Calculated properties

r2SCAN run on MgZn5S4Se2 [Cm], neutral Se on the Zn site (SeZn) (site 5 of 5), 24 atoms/cell finished: average outward breathing displacement of the defect's nearest neighbours = 0.175 Å, displacement d_max of the most displaced host atom = 0.249 Å
HSE06 run on Ca5ZnPb3 [P63/mcm], (10-10) surface, 8.1 Å film (remark: doubtful: it includes the strain energy of another functional's geometry) finished: surface energy = 0.74 J/m²
PET-OMat-S (machine-learned potential) run on La9Ru4In5 [I4/mmm], neutral In vacancy defect (VIn) (8-fold site), 36 atoms per supercell, pure elements as reference finished: formation energy = 1.66 eV
DD-RSH-CAM run on Sn2TiO4 [P42/mbc], Zr-on-Sn substitution (ZrSn), 1-in-8 replacement finished: calculated energy separation between the highest filled and lowest empty states = 1.736 eV, total spin moment m_s of the cell = 2 Bohr magnetons, highest spin moment of any atom = 0.456 Bohr magnetons
PBEsol+DMFT run on (100)-oriented ErTiSi surface [P4/nmm], 4.0 Å thick film finished: largest long-lived d-shell local moment in the paramagnetic state = 0.599 Bohr magnetons, largest equal-time local magnetic moment of any d shell = 1.732 Bohr magnetons, m*/m_band = 1.367
optB88-vdW run on (11-20)-oriented SrPdF6 surface [R-3m], 7.3 Å thick film finished: ionization potential (IP) = 8.71 eV
AM05 run on LiTl4F5 [I4/m] finished: calculated largest spacing between adjacent energy levels near the Fermi level = 2.303 eV, calculated energy separation between the highest filled and lowest empty states = 2.303 eV
SevenNet-0 (machine-learned potential) run on Ba2Au5Ag5 [Pmmm], Cs-on-Ba substitution (CsBa) (next to 12 Ag and 6 Au), 1-in-4 replacement finished: substitution energy = 1.82 eV
r2SCAN run on Co2PtSi2, (100)-cut slab, thickness: approx. 13 Å, indexing: ordered cell, substitution: Ir for outermost Co finished: density of states within about 0.2 eV of the Fermi energy = 0.608 states/eV per atom
PET-MAD-S 1.6 (machine-learned potential) run on YAg2Al2 [Cmme], Cd-on-Al substitution (CdAl) (5-fold site), 1-in-12 replacement finished: substitution energy = 0.59 eV
PBEsol run on Ti2VMo2 [R-3m] (remark: without LO-TO splitting) finished: maximum zone-center phonon frequency (no LO-TO splitting) = 269 cm^-1
MACE-MPA-0 (machine-learned potential) run on Cu4Ga3FeS8 [C2] finished: Debye temperature from elastic constants = 329.7 K
rVV10 run on Hf2Ti2Se7Te [Pm], two-dimensional (2D) nanosheet, 2 monolayers finished: density of states within about 0.2 eV of the Fermi energy = 0.287 states/eV per atom
r2SCAN run on La3SnO3 [C2/m] finished: cell parameter a = 14.48 Å, b-axis lattice constant = 3.976 Å, cell parameter along the c axis = 12.70 Å
r2SCAN+rVV10 run on CdI2-type SiS2 [P-3m1], Re substituting for Si, 1 in 24 finished: total spin moment m_s of the cell = 3 Bohr magnetons, highest spin moment of any atom = 1.807 Bohr magnetons
HSE06 run on Hf3MnIr2 [P4/mmm], neutral interstitial B (B_i), 24 atoms/cell finished: density of states within about 0.4 eV of the Fermi energy = 0.354 states/eV per atom